r²SCAN gives Al3ZnO5 (space group No. 2) a volume of 9 Å³/atom.